Relaxed structures from a DFT study of N on O's site near the interface of amorphous Al2O3 on amorphous InGaZn4O7

They can include metastable forms and reference structures, such as a clean host or a free molecule. Learned potentials proposed many of the starting structures, and made any amorphous part.

A periodic cell (Al104Ga22In22NO309Zn88, charge +1), relaxed in HSE06:
546
Lattice="11 11 0 -11 11 0 0 0 25.5228" pbc="T T T"
Zn 3.559 4.399 0.042
O -8.851 11.333 0.038
Al 3.61 12.351 0.031
Zn 3.561 15.401 0.042
Al -7.406 12.362 0.07
Zn 0.534 1.366 0.2
O -2.456 7.763 0.155
Zn 0.547 12.342 0.193
O -5.5 14.871 0.164
O 5.525 14.94 0.162
O -2.459 18.758 0.169
Al -0.338 4.605 0.332
Al -0.332 15.57 0.345
Zn 2.22 6.984 0.354
Zn -0.499 7.913 0.426
Zn -5.933 8.635 0.398
Zn 5.08 8.637 0.364
Zn 2.195 17.979 0.417
Zn -0.509 18.904 0.443
Ga -4.363 11.505 0.517
Ga 6.631 11.499 0.491
O -4 9.74 0.577
O 6.982 9.729 0.566
In -3.455 5.827 0.658
In -3.439 16.822 0.664
O -7.82 8.848 0.8
O 3.19 8.845 0.757
O 2.988 5.626 1.415
O -5.004 7.204 1.421
O 6.004 7.2 1.413
Zn -2.39 13.3 1.415
Zn 8.608 13.288 1.416
O 2.982 16.604 1.438
O -7.047 12.873 1.719
O 3.955 12.87 1.684
O -0.58 1.561 1.84
O -0.576 12.556 1.826
O -3.231 3.975 2.055
O -0.143 4.49 2.113
O 0.864 7.606 2.084
In -3.257 8.451 2.107
In 7.738 8.451 2.104
O -4.13 12.372 2.112
O 6.858 12.361 2.095
O -3.237 14.986 2.061
O -0.147 15.466 2.129
O 0.868 18.592 2.099
In -5.289 14.202 2.271
In 5.719 14.201 2.259
Zn 4.455 6.525 2.374
Zn 4.45 17.519 2.385
O -2.363 6.581 2.53
Zn 1.36 5.704 2.567
Zn -8.641 8.9 2.649
Zn 2.366 8.906 2.603
Zn 1.351 16.682 2.591
O -2.339 17.59 2.55
Zn -0.283 10.894 2.789
Zn 10.719 10.898 2.801
O -1.463 9.356 2.938
O -1.466 20.359 2.934
O 1.68 10.69 3.03
Ga 3.057 11.966 3.043
O -9.324 10.685 3.065
Ga -7.95 11.962 3.068
Zn 0.332 2.801 3.157
Zn 0.33 13.781 3.168
O 4.863 4.88 3.308
O 4.876 15.873 3.306
Zn -0.5 7.705 3.538
Zn -0.52 18.694 3.54
In -2.059 4.827 3.624
O -7.203 7.909 3.632
O 3.793 7.92 3.611
O -4.041 9.584 3.63
O 6.954 9.579 3.628
In -2.058 15.823 3.635
O 2.171 2.451 3.808
O -6.595 11.012 3.846
O 4.401 11.015 3.834
Zn 6.308 11.641 3.847
O 2.18 13.448 3.796
Zn -4.691 11.648 3.86
O 1.959 5.466 4.439
Zn -5.708 8.942 4.438
Zn 5.285 8.943 4.435
O -5.458 13.546 4.366
O 5.538 13.541 4.358
O 1.962 16.453 4.454
In 3.437 3.86 4.644
Ga -2.358 10.008 4.586
Ga 8.637 10.001 4.583
In 3.449 14.853 4.635
O -0.789 3.404 4.687
O -0.791 14.387 4.698
Zn -5.236 5.715 4.831
O 10.271 11.148 4.787
O -0.723 11.158 4.776
Zn -5.243 16.717 4.831
O 0.931 8.384 4.859
O 0.926 19.37 4.859
O -1.035 6.311 5.004
O -1.031 17.292 5.021
Zn 2.613 7.314 5.072
Zn 2.61 18.302 5.087
Zn -9.987 10.316 5.21
Zn 1.023 10.33 5.185
O -3.413 5.013 5.274
O -3.323 11.425 5.35
O 7.668 11.416 5.345
O -3.418 16.016 5.277
O -4.645 7.367 5.55
O 6.348 7.367 5.556
In 0.39 4.834 5.731
Zn -6.733 11.469 5.732
Zn 4.264 11.476 5.719
In 0.39 15.822 5.745
O -2.07 8.629 5.772
O -2.069 19.614 5.758
Ga -2.868 6.86 5.891
Zn -1.574 12.549 5.926
Zn 9.419 12.532 5.929
Ga -2.877 17.857 5.9
O -6.354 15.642 6.087
O 4.646 15.641 6.084
O -5.905 9.738 6.201
O 5.084 9.742 6.195
O -8.585 11.221 6.211
O 2.412 11.226 6.204
In -4.548 14.222 6.183
In 6.451 14.218 6.176
In -0.251 7.94 6.587
In -0.257 18.928 6.59
O 1.82 3.587 6.667
O 1.813 14.581 6.685
O 3.253 7.722 6.843
Zn -4.359 10.806 6.907
Zn 6.632 10.805 6.905
O 3.25 18.724 6.855
Zn 1.524 1.666 7.021
O -5.617 12.458 7.021
O 5.375 12.458 7.018
Zn 1.523 12.662 7.032
O 8.191 13.447 7.135
O -2.804 13.459 7.142
Zn -5.679 8.118 7.217
Zn 5.326 8.129 7.222
O 0.569 6.162 7.41
Zn 2.778 9.585 7.439
O 0.57 17.158 7.423
O 0.75 9.461 7.492
Zn -8.222 9.587 7.453
O 0.746 20.461 7.479
O -0.287 1.465 7.593
O -0.291 12.469 7.599
O -2.252 6.905 7.712
O -2.255 17.911 7.721
Zn 4.701 5.126 7.97
Zn 4.695 16.115 7.971
Zn 2.333 6.788 8.234
O -4.732 15.047 8.193
O 6.265 15.04 8.184
Zn 2.331 17.787 8.246
O 6.78 9.66 8.449
Zn -1.29 2.854 8.53
Ga 1.993 3.832 8.52
O -5.385 6.757 8.529
O 5.619 6.764 8.534
O -4.214 9.671 8.455
Zn -1.286 13.862 8.543
Ga 1.982 14.833 8.537
Zn 0.054 10.83 8.646
Zn -6.749 12.179 8.575
Zn 4.24 12.177 8.571
Zn 0.057 21.827 8.645
Zn -3.674 5.626 8.815
Zn -3.992 13.369 8.798
Zn 7 13.362 8.795
Zn -3.674 16.632 8.829
O -7.15 10.299 8.927
O 3.844 10.296 8.917
O -8.42 13.123 8.904
O 2.574 13.124 8.919
Zn -0.731 5.714 8.951
Zn -0.733 16.724 8.964
O 3.133 5.12 9.118
In -2.66 8.515 9.102
In 8.338 8.516 9.125
O 3.131 16.117 9.125
O -2.194 4.464 9.324
O -2.194 15.473 9.344
O 0.419 4.008 9.41
O 0.411 15.013 9.433
O -1.478 10.114 9.701
O 9.527 10.115 9.698
O 2.39 7.73 9.861
O -5.3 12.408 9.931
O 5.69 12.397 9.926
O 2.387 18.727 9.874
Zn -5.28 10.245 10.092
Zn 5.723 10.247 10.092
O -2.417 13.046 10.076
O 8.577 13.032 10.064
O -0.515 7.114 10.269
O -9.804 10.956 10.254
O 1.183 10.965 10.261
O -0.52 18.122 10.281
O -3.439 7.098 10.389
Zn -5.448 7.282 10.389
Zn 5.55 7.286 10.393
O -3.441 18.098 10.411
In -8.13 9.607 10.694
In 2.866 9.611 10.683
Ga -2.415 11.372 10.805
Ga 8.589 11.364 10.815
In -8.826 12.678 10.978
In 2.158 12.688 10.993
Ga -2.548 3.664 11.087
Ga 1.122 7.254 11.064
Ga -2.553 14.683 11.104
Ga 1.115 18.258 11.08
Zn 3.507 5.1 11.214
O -6.214 8.843 11.242
O 4.784 8.85 11.241
Zn 3.487 16.107 11.223
O 6.631 14.866 11.333
Zn 0.457 4.38 11.365
Zn -0.195 9.963 11.391
O -3.814 10.415 11.379
O 7.196 10.393 11.376
Ga -5.568 13.462 11.398
Ga 5.421 13.452 11.391
O -4.37 14.884 11.37
Zn 0.423 15.401 11.394
Zn -0.193 20.961 11.395
O -7.265 14.178 11.533
O 3.731 14.185 11.552
Zn -1.989 6.952 11.691
Zn -1.994 17.962 11.726
O -1.35 4.896 11.81
O -7.499 11.307 11.836
O 3.487 11.308 11.823
O -1.383 15.937 11.849
O -6.035 6.143 11.937
O 4.969 6.147 11.94
O 1.217 8.805 12.041
O 1.741 5.764 12.054
O 1.727 16.766 12.069
O 1.22 19.809 12.058
O 0.767 2.645 12.161
O -1.208 11.4 12.181
O 9.819 11.424 12.16
O 0.74 13.654 12.162
Zn -4.517 5.266 12.735
O -1.572 8.625 12.681
O -1.577 19.653 12.661
Zn -4.507 16.306 12.773
O -2.519 2.627 12.889
O -2.505 13.639 12.888
Zn -6.26 7.85 12.972
Zn 4.765 7.858 12.973
Zn -3.19 9.629 13.01
Zn 7.767 9.591 13.031
Ga -0.789 1.969 13.111
O -5.344 12.627 13.144
O 5.64 12.601 13.122
Ga -0.79 12.954 13.112
Al -6.859 11.527 13.435
Al 4.119 11.533 13.423
O -2.95 6.21 13.496
O -2.981 17.236 13.618
Zn -1.269 5.277 13.742
Zn 0.062 8.582 13.693
Zn 0.037 19.582 13.702
Zn -1.314 16.277 13.799
O 3.045 7.54 13.881
O 3.029 18.534 13.902
Al 2.055 6.074 14.008
Zn -6.676 14.256 14.037
Zn 4.28 14.26 14.02
Al 2.014 17.082 14.046
Zn 1.593 2.682 14.143
O -4.636 8.335 14.095
O 6.362 8.326 14.122
Ga -3.861 13.444 14.102
Ga 7.121 13.383 14.091
O 2.756 4.434 14.233
O 0.272 6.668 14.248
Zn 1.559 13.716 14.183
O -6.748 9.969 14.347
O 4.248 9.992 14.349
O -7.787 12.655 14.308
O 3.18 12.668 14.277
O 6.175 15.03 14.289
O -4.798 15.075 14.338
O 2.738 15.456 14.272
O 0.241 17.674 14.251
O 0.2 1.257 14.43
O -0.429 3.74 14.387
O 0.201 12.252 14.434
O -0.427 14.747 14.417
O -3.727 10.597 14.636
O 7.224 10.65 14.617
Al -3.361 7.297 14.818
O 1.278 9.634 14.842
O 1.249 20.638 14.857
Al -8.136 8.925 14.956
Al 2.889 8.921 14.952
Al -3.405 18.313 14.976
Al -5.167 9.734 15.238
Al 5.808 9.766 15.26
Al -10.631 11.01 15.566
Al 0.418 11.006 15.565
O -3.166 12.905 15.745
O -2.032 7.859 15.833
O 7.794 12.899 15.769
O -1.937 18.837 15.839
Al -2.783 11.213 15.941
O 4.389 5.704 16.017
O 1.902 6.024 15.998
O -4.23 6.334 15.978
O -1.228 10.415 15.953
O 9.715 10.436 15.975
Al 8.128 11.192 15.993
Al 5.885 15.717 15.984
O 1.834 17.037 16.03
Al -0.204 3.779 16.097
Al 3.007 4.437 16.138
Al 0.283 6.701 16.064
O -6.411 14.258 16.143
O 4.594 14.251 16.149
Al -0.241 14.788 16.137
Al -5.086 15.774 16.055
O 4.37 16.706 16.067
Al 0.18 17.716 16.073
Al 2.975 15.468 16.181
O 1.519 3.267 16.256
O 1.504 14.291 16.296
O -4.115 17.355 16.257
O -5.643 11.213 16.451
O -0.819 5.438 16.591
O -7.84 8.418 16.609
O 3.191 8.417 16.602
O 5.33 11.176 16.567
O -0.916 16.426 16.6
O 6.368 8.906 16.712
O -4.692 8.895 16.816
O -3.596 4.192 16.963
Al -1.274 8.952 16.951
O -3.631 15.129 17.008
Al -1.272 19.974 16.975
O 0.331 8.187 17.055
O -10.111 11.575 17.064
O 0.941 11.558 17.067
Al -6.18 12.796 17.072
Al 4.837 12.796 17.118
O 0.321 19.196 17.087
O -1.182 2.974 17.251
O -1.148 13.86 17.259
Al 3.505 6.498 17.393
Al 3.492 17.568 17.405
Al 1.634 2.015 17.527
Al -4.526 7.241 17.462
Al -3.042 13.518 17.533
Al 7.939 13.545 17.517
Al -2.504 16.39 17.526
Al -2.326 5.269 17.56
Al 1.621 13.025 17.553
O -3.222 11.039 17.678
O 7.724 11.038 17.732
Al 6.411 7.476 17.816
Al 1.923 8.651 17.834
Al -4.891 10.38 17.844
O 3.087 4.723 17.928
O -7.706 12.517 17.939
Al 1.897 19.666 17.851
Al 6.076 10.262 17.988
O 3.289 12.559 17.96
O 3.113 15.787 17.971
O -4.872 13.287 18.215
O 6.157 13.388 18.21
O -3.202 6.573 18.411
O 5.006 6.584 18.441
O -5.94 6.812 18.428
O 2.398 7.183 18.618
O -3.245 17.606 18.593
O -1.525 9.444 18.651
O 2.422 18.234 18.672
O -1.555 20.436 18.668
O 2.217 10.03 18.845
O 1.091 2.946 18.914
O -8.854 10.054 18.855
O 1.09 13.977 18.936
Al -0.793 3.069 19.113
O 5.976 8.839 19.086
O -2.232 12.903 19.109
O 8.798 12.909 19.063
Al -0.82 14.092 19.108
O -1.856 15.582 19.085
O -1.816 4.588 19.155
O -5.754 9.452 19.195
Al 8.927 11.15 19.243
Al 3.324 11.342 19.248
Al -2.048 11.148 19.253
O 5.085 11.159 19.326
Al -7.724 11.334 19.264
N -5.864 10.978 19.355
Al 2.508 4.193 19.478
Al 2.494 15.225 19.497
Al -5.289 14.089 19.72
Al 5.708 14.162 19.715
O -4.592 4.791 20.011
Al -5.844 6.047 20.03
O -4.575 15.682 20.046
O 1.128 5.283 20.074
Al -2.857 5.652 20.129
Al 5.178 5.936 20.074
O 0.713 8.403 20.14
Al -1.009 8.535 20.057
O -7.088 14.092 20.099
O 3.927 14.167 20.116
O 1.111 16.313 20.083
Al -1.054 19.512 20.068
Al -2.835 16.62 20.154
O 0.667 19.406 20.154
Al 2.026 6.951 20.331
O 10.641 11.245 20.276
O -0.332 11.252 20.256
O -1.818 7.087 20.42
Al 1.182 10.139 20.426
Al 1.944 17.981 20.361
Al -9.857 10.128 20.454
O -1.688 17.991 20.477
O 3.559 5.572 20.632
Al 5.039 8.649 20.574
O -3.237 10.754 20.564
O 7.738 10.84 20.555
O 3.559 16.659 20.636
Al -6.208 8.713 20.732
O -8.596 11.419 20.812
O 2.434 11.429 20.779
O -0.459 3.011 20.94
Al 6.09 11.383 20.873
O -0.478 14.036 20.942
O 3.305 8.333 20.97
Al -4.857 11.338 20.993
O -5.215 7.3 21.129
O -7.887 8.419 21.072
O -5.139 13.064 21.146
O 5.895 13.12 21.129
O 5.842 7.157 21.19
Al 0.574 4.342 21.425
Al 0.552 15.372 21.435
O -1.529 20.187 21.649
Al -0.27 1.417 21.683
O -1.449 9.199 21.658
O 5.287 10.002 21.65
Al -0.251 12.434 21.663
O -5.773 10.012 21.766
Al 4.247 13.665 21.846
Al -6.792 13.633 21.852
O -2.632 5.573 22.001
O 2.178 14.787 22.041
O -2.647 16.539 22.024
O 2.188 3.743 22.052
O 1.827 6.636 22.13
Al -2.007 7.325 22.175
Al -2.571 10.48 22.235
Al 8.384 10.508 22.224
O 1.785 17.627 22.171
Al -1.994 18.292 22.197
O 0.949 10.082 22.353
O 0.9 21.08 22.381
Al 3.273 5.333 22.51
O -1.76 12.128 22.521
O 9.215 12.143 22.53
Al 3.26 16.362 22.507
Al -8.69 11.324 22.605
Al 2.348 11.333 22.57
Al 2.97 8.068 22.739
O 3.956 12.166 22.747
O -7.084 12.16 22.804
O -6.305 15.076 22.821
O 4.699 15.118 22.812
Al 2.876 19.077 22.82
O -0.225 4.812 22.947
O 1.07 12.632 22.92
O 1.04 1.62 22.957
O 7.614 7.913 23.023
O -3.403 7.988 22.976
O -4.166 11.345 22.952
O 6.812 11.356 22.968
O -0.24 15.812 22.973
O -6.82 6.879 23.135
Al 5.961 7.205 23.084
Al -5.06 7.278 23.087
O 4.199 6.823 23.158
O -0.585 7.484 23.249
Al -2.055 4.609 23.328
Al -2.07 15.584 23.348
O -0.592 18.497 23.287
Al -0.381 9.302 23.363
Al 5.056 10.572 23.375
O -3.459 14.374 23.398
O 7.54 14.41 23.388
Al -0.424 20.312 23.394
O -7.804 9.862 23.545
O 3.25 9.857 23.472
Al -5.997 10.585 23.451
Al -3.095 12.662 23.546
Al 7.876 12.686 23.54
Al 0.806 6.358 23.641
Al 0.779 17.342 23.682
Al 1.624 3.275 23.784
Al 1.647 14.277 23.773
O -2.04 9.949 23.897
O 8.924 9.956 23.891
Al -4.976 15.205 24.004
Al 6.03 15.257 23.99
O 2.26 5.093 24.081
O -5.269 8.887 24.12
O 5.739 8.872 24.076
O 2.268 16.099 24.097
O -4.486 5.924 24.18
O 1.923 7.876 24.199
O -4.481 16.865 24.216
O 1.88 18.866 24.274
Al -3.315 8.903 24.557
Al 7.674 8.884 24.55
O 3.024 13.744 24.75
O -8.023 13.742 24.793
Al 2.112 9.578 24.988
O 0.357 3.182 25.094
O -1.945 4.772 25.107
O 0.291 9.536 25.071
Al -8.924 9.589 25.059
O -5.968 11.434 25.106
O 5.036 11.418 25.067
O 0.394 14.165 25.098
O -1.943 15.724 25.13
O 0.257 20.553 25.104
O -2.995 12.467 25.267
O 7.99 12.488 25.26
O 0.329 6.165 25.408
O 0.309 17.142 25.439
O 2.165 11.327 25.486
